Q: What does r²SCAN+rVV10 with HSE06 band edges give for H$_{\mathrm{Te}}$ in sphalerite ZnTe (Δμ at the growth limit of lowest defect ΔH$_{f}$)?
A: The formation energy for E$_{F}$ in the middle of the band gap is 2.90 eV.

Q: What does r²SCAN+rVV10 give for the (001) Bi$_{2}$InS$_{4}$Cl surface [C2/m] (outermost layer half a layer of Cl, subsurface S, from the bulk band edges)?
A: The ionization potential (IP) is 7.13 eV.

Q: What does r2SCAN meta-GGA give for the (001) Ca$_{2}$SiO$_{4}$ surface [P2$_{1}$/c] (outermost layer O, subsurface 2 Ca)?
A: The change in distance of the outermost O atoms from the slab midplane on relaxation is 0.02 angstrom.

Q: What does r2SCAN meta-GGA give for V$_{\mathrm{Ru}}$[0] in La$_{4}$MgRu [F$\bar{4}$3m] (Ru-rich limit)?
A: The ΔE$_{f}$ without atomic relaxation is 1.71 eV and the ΔM$_{tot}$ is 0.0 μB.

Q: What does r2SCAN meta-GGA give for V$_{\mathrm{O}}$[0] in Ba$_{4}$CaCu$_{2}$O$_{6}$(CO$_{3}$) [Amm2] (2a position, fractional coordinates 0, 0, 0.53, oxygen-rich environment) (remark: Its Cu is formally divalent, but has no moment here. Opposed spins weren't tried, and may lie lower and have a far wider gap, so this state and its values may be false)?
A: The formation energy E$_{f}$ is 3.00 eV.

Q: What does r²SCAN with HSE06 band edges give for Li$_{\mathrm{Zn}}$ in BaZn(CO$_{3}$)F$_{2}$ [P6$_{3}$/m] (remark: further charges may be stable)?
A: The luminescence band width at 300 K for capture of an electron by the defect with charge 0 is 0.90 eV.

Task: estimate the HSE06 hybrid DFT result for N on O's site in Lu2Ge2O7 [P-1] (site 2i at 0.04 0.9 0.64).
Answer: trap level E$_{t}$ − E$_{v}$ (+3/+2) 0.73 eV, trap depth E$_{c}$ − E$_{t}$ (+3/+2) 4.57 eV, trap level E$_{t}$ − E$_{v}$ (0/-1) 2.13 eV and trap depth E$_{c}$ − E$_{t}$ (0/-1) 3.18 eV

Q: What does r²SCAN+rVV10 give for the (10$\bar{1}$4) RbYS$_{2}$ surface [R$\bar{3}$m] (outermost layer S, subsurface RbY)?
A: The mean in-plane tensile surface stress is 0.6 N/m.